Task: estimate the r2SCAN+rVV10 result for a surface Al atom (bonded to 3 N and F; 1.8 Å below the adsorbate-free surface's top heavy atom) beside reacted AlMe2Cl (split into C2H6Al (on Al and F) and Cl (on Al)) on AlN(0001), with three F for every four top Al atoms (coverage 1.00 per nm²) (remark: the slab has an unscreened polarization field; other products may be lower).
Answer: shortest bond length Al-N 1.86 Å, longest bond length Al-N 1.91 Å and bond length Al-F 1.93 Å